{"formula": "(100)-oriented LaFeCN surface", "sg": "P4/nmm", "case": "3.6 Å film", "xc": "MS1", "theoretical E_gap [eV]": 0.00}